Computed values

2D GeS (monolayer, SnS prototype), at +4% strain along the zigzag axis with the other axis held, uniform polarization reversal at fixed lattice by r2SCAN+rVV10 (remark: not checked against measurements) -> ferroelectric switching barrier 537.93 meV per 4-atom cell
2D GeSe (monolayer, SnS prototype), ε_biaxial = +2%, homogeneous +P to −P switching, clamped cell by HSE06 on r2SCAN+rVV10 geometries (remark: not checked against measurements; not at this method's own saddle) -> ferroelectric switching barrier 411.92 meV per 4-atom cell
2D SnTe (monolayer, SnS prototype), at -2% strain along the armchair axis with the other axis held, uniform polarization reversal at fixed lattice by HSE06 on r2SCAN+rVV10 geometries (remark: not checked against measurements; rough at this method's coarser settings; not at this method's own saddle) -> ferroelectric switching barrier 1.32 meV per 4-atom cell